Calculated properties

Y3InO (space group No. 221) by HISS => bulk modulus 88 GPa